DFT results

r2SCAN+rVV10 run on 2×1-reconstructed clean Si(001), reaction Ga(C2H5)3(g) → Ga(C2H5)2* + C2H5* (dissociative adsorption; the two halves go to facing atoms of two dimer rows) at whichever two nearby dimer atoms give the lowest path (bare Si and bare Si), 2.36 nm² cell (remark: not checked against measurements) finished: adsorption energy before reaction (negative if bound) = -1.19 eV, energy change from the separated reactants to the product, at the best site located = -3.28 eV
HSE06-D3(BJ)//r2SCAN+rVV10 run on amorphous SiO₂ with 4.1×10¹⁴ OH/cm², reaction O-H* + SiCl4 → O-SiCl3* + HCl (first ligand exchange), 1.45 nm² cell (remark: not checked against measurements; one patch of a glass that a learned potential made) finished: adsorption energy before reaction (negative if bound) = -0.77 eV, overall reaction energy, from separated reactants to separated products = -0.35 eV, reaction energy ΔE, separated reactants → separated products, at the most favorable site found = -0.71 eV, reaction energy from separated reactants to adsorbed products, before desorption = -0.71 eV, E_des of the gaseous product = 0.36 eV
r2SCAN+rVV10 run on bare rutile TiO2(110), etch step PF3(g) → F (on 1 Ti) + PF2 (on 1 O and 1 Ti) (PF3 breaking its P-F bond), 1.15 nm² cell (remark: not checked against measurements; sensitive to the slab's thickness) finished: adsorption energy before reaction (negative if bound) = -0.66 eV, ΔE from the separated reactants to the product = -1.72 eV
HSE06-D3(BJ)//r2SCAN+rVV10 run on bare amorphous InGaZnO4, reaction H2 → H* + H* (dissociative adsorption), 1.16 nm² cell (remark: not checked against measurements; one patch of a glass that a learned potential made) finished: reactant adsorption energy (negative if bound) = -0.22 eV, reaction energy (from the separated reactants to the product, at the best site found) = -1.14 eV
r2SCAN+rVV10 run on otherwise H-covered Si(001) with a (2×1) reconstruction, reaction SiH4(g) → SiH3* + H* (dissociative adsorption; SiH3 goes to the Ge atom and H to the Si atom) at the two atoms of one dimer (bare Si and bare Ge), 2.36 nm² cell (remark: not checked against measurements) finished: adsorption energy before reaction (negative if bound) = -0.36 eV, ΔE_rxn from the separated reactants to the product = -2.13 eV
HSE06-D3(BJ)//r2SCAN+rVV10 run on hydroxyl-terminated α-Al₂O₃(0001), 15.3 bridging OH per nm², reaction O-H* + SiHCl3 → O-SiHCl2* + HCl (first ligand exchange), 1.37 nm² cell (remark: not checked against measurements) finished: adsorption energy before reaction (negative if bound) = -0.57 eV, overall reaction energy, from separated reactants to separated products = -0.40 eV, reaction energy ΔE, separated reactants → separated products, at the most favorable site found = -0.66 eV
rev-vdW-DF2//r2SCAN+rVV10 run on α-AlF₃(011̄2) with a single AlF₃ ad-unit, ligand transfer F* + BCl3 → Cl* + BFCl2, which hands Cl to the added Al atom (originally bonded to 5 F), 1.92 nm² cell (remark: not checked against measurements) finished: adsorption energy before reaction (negative if bound) = -0.79 eV, net reaction energy including product desorption, relative to the separated reactants = -0.24 eV, reaction energy from the separated reactants to the adsorbed products, before desorption = -0.55 eV, desorption energy (E_des) of the gas-phase product = 0.32 eV
ωB97M-V//r2SCAN+rVV10 run on β-Si₃N₄ (0001) surface with NH₂ and NH densities of 6.0 and 6.0 nm⁻², respectively, reaction N-SiH(NMe2)2* + H → N-SiH(NMe2)(NMeCH2)* + H2 (hydrogen abstraction by a radical; following N-H* + SiH(NMe2)3 → N-SiH(NMe2)2* + HNMe2; the grafted Si is bonded to one NH of the surface), 1.50 nm² cell (remark: not checked against measurements) finished: adsorption energy before reaction (negative if bound) = 0.17 eV, overall reaction energy, from separated reactants to separated products = -0.47 eV, reaction energy from separated reactants to adsorbed products, before desorption = -0.51 eV, E_des of the gaseous product = 0.04 eV
HSE06-D3(BJ)//r2SCAN+rVV10 run on otherwise H-covered Ge(001) with a (2×1) reconstruction, reaction SnH4(g) → SnH3* + H* (dissociative adsorption) at the two atoms of one dimer (bare Ge and bare Ge), 2.56 nm² cell (remark: not checked against measurements) finished: adsorption energy before reaction (negative if bound) = -0.69 eV, ΔE_rxn from the separated reactants to the product = -2.18 eV
r2SCAN+rVV10 run on fluorinated wurtzite ZnO(10-10), with 11.9 F per nm², ligand transfer F* + SiCl2(CH3)2 → Cl* + SiFCl(CH3)2, which hands Cl to a top Zn atom (originally bonded to 4 F and 1 O), 1.34 nm² cell (remark: not checked against measurements; the surface is metastable, as it has a lower form) finished: adsorption energy before reaction (negative if bound) = -0.68 eV, net reaction energy including product desorption, relative to the separated reactants = -1.01 eV, reaction energy from the separated reactants to the adsorbed products, before desorption = -1.49 eV, desorption energy (E_des) of the gas-phase product = 0.48 eV
RPBE//r2SCAN+rVV10 run on amorphous HfO₂ slab with an areal density of 6.7 OH per nm², etch step *Hf + *OH + HBr(g) → *Hf-Br + H2O(g) (HBr turning OH into H2O), 1.19 nm² cell (remark: not checked against measurements; one patch of a glass that a learned potential made) finished: adsorption energy before reaction (negative if bound) = 0.07 eV, net reaction energy including product desorption, relative to the separated reactants = -0.44 eV, ΔE_rxn (separated reactants → separated products, most favourable site found) = -0.66 eV, reaction energy from the separated reactants to the adsorbed products, before desorption = -0.39 eV, desorption energy (E_des) of the gas-phase product = -0.05 eV
ωB97M-V//r2SCAN+rVV10 with a CCSD(T) cluster correction run on stepped (0001) surface of 4H-SiC (bilayer step height), all other surface sites capped by H, reaction C2H2(g) → C2H2* (addition to dangling bonds; one C atom bonds to the bare site) at a bare C atom at a step's edge, a neighbouring C bears H, 2.62 nm² cell (remark: not checked against measurements) finished: adsorption energy before reaction (negative if bound) = -0.23 eV, ΔE_rxn from the separated reactants to the product = -0.85 eV